formula, case, functional, remark, Bader charge on Ir in the ground state [e], Bader charge of Ir with the core hole (hole charge included) [e]
"Ir(111)-(2×2)-O (θ = 1/4, fcc sites)", "surface Ir atom (bonded to 9 Ir, and to F of the adsorbate; 1.2 Å below the adsorbate-free surface's top heavy atom) beside reacted CF (split into CO (with O from the slab, on Ir) and F (on Ir)), adsorbate coverage of 0.98 per nm²", r2SCAN on r2SCAN+rVV10 geometries, other products may be lower, 0.33, 0.14